Simulation summary

HSE06 on r²SCAN+rVV10 geometries predicts that a 3-layer stack of MoS2 in AbA BcB AbA stacking (sites lettered from the bottom, anions in capitals, in an applied vertical field D/ε0, positive upward, atoms held fixed) (remark: not checked against measurements) has a computed bandgap (applied E-field = -2 V/nm) of 1.307 eV, a computed bandgap (applied E-field = 0 V/nm) of 1.579 eV and a computed bandgap (applied E-field = 2 V/nm) of 1.306 eV.